bare TiN(100), reaction RuCpEt(CO)2 → Ru(C5H5)Et(CO)* + CO* (RuCpEt(CO)2 = dicarbonyl(cyclopentadienyl)(ethyl)ruthenium) at a full inhibitor layer of acetylacetone (enol) (bound by Hacac → C5H7O2* + ½ H2; 3.4 per nm²), 1.78 nm² cell, gas at 10 Pa by transition-state theory on optB88-vdW//r2SCAN+rVV10 (remark: not checked against measurements; from a constrained structure, not a true saddle; with estimated vibrations) => base-10 logarithm of the reactive sticking coefficient, 250 °C -40.1